DFT results

ordered Ta0.5Nb0.5C (P4/mmm) by RPBE (remark: doubtful: it includes the strain energy of another functional's geometry) -> formation energy from the elements -0.64 eV per atom
Al3AsNP(11-20) (P3m1), 5.5 Å film by DFT (LDA) -> theoretical lowest direct band-gap energy E_dir 0.707 eV